Task: estimate the PBE result for a (111)-oriented surface of cubic BaCl2 (t_film = 4.3 Å).
Answer: ionisation energy 7.00 eV

Task: estimate the PBE result for a (100)-oriented surface of MgZnTe2 (space group #31) (t_film = 8.9 Å).
Answer: γ_surf 0.22 J m⁻²

Q: What does PBEsol give for LaGe2NbO8 (space group #119)?
A: The modulus of rigidity (Hill average) is 63.27 GPa, the VRH-averaged elastic modulus E is 169.3 GPa, the elastic constant C11 is 304.0 GPa, the elastic constant C12 is 58.93 GPa, the elastic constant C13 is 119.4 GPa and the elastic constant C33 is 398.8 GPa.

Task: estimate the PET-MAD-S 1.6 (machine-learned potential) result for MgSc (space group #123).
Answer: volume 23.4 Å³ per atom

Q: What does PBE give for Cd2SSe (space group #156)?
A: The lattice constant a is 4.279 Å and the unit cell dimension c is 6.987 Å.

Q: What does rSCAN give for TiTaAl4 (space group Amm2)?
A: The D(E) averaged from about 0.4 eV below to about 0.4 eV above E_F is 0.403 states/eV per atom.

Q: What does SevenNet-l3i5 (machine-learned potential) give for a N-on-O substitution in rutile-type IrO2 (substituted fraction x = 1/16)?
A: The energy of substitution is 2.55 eV.

Q: What does PET-MAD-S 1.6 (machine-learned potential) give for a neutral vacancy on the Ta sublattice in TaSiC2 (space group #160) (relative to the pure elements, supercell of 28 atoms)?
A: The ΔE_f is 3.84 eV.

Q: What does optB88-vdW give for a neutral Ta-on-Ti antisite defect (site 1 of 2) in TaTi3N4 (space group #164) (relative to the pure elements, supercell of 32 atoms) (remark: doubtful: it includes the strain energy of another functional's geometry)?
A: The ΔE_f is 0.83 eV.

Q: What does r2SCAN give for a neutral vacancy on the vanadium sublattice (5-fold site) in HfTiV2O8 (space group #8) (36 atoms per supercell)?
A: The M_tot per cell is 1 μB and the maximum local spin moment is 0.579 μB.

Task: estimate the PBEsol result for a neutral vacancy on the Cr sublattice in a sheet of GeCrTe3 (relative to the pure elements, supercell of 30 atoms).
Answer: ΔE_f 1.90 eV

Q: What does rev-vdW-DF2 give for a Bi-on-Se substitution (next to 3 W) in WCrSe4 (space group #187) (substituted fraction x = 1/16)?
A: The lattice constant a is 3.257 Å, the unit cell dimension c is 13.18 Å, the mean dopant–neighbour distance over the 3 closest atoms is 2.890 Å and the atomic volume change ΔΩ/Ω_0 is 2.265 %.